Computed values

crystal  symmetry  method  r2SCAN-calculated ε_inf
Li3HTeO5  P-1, triclinic  DFT-r2SCAN  3.08